First-principles data

ZrSn3Se8 in P2/m, indium at the tin position (site 1 of 2), 1 out of 9 / DFT (LDA) / ΔE_sub: 0.14 eV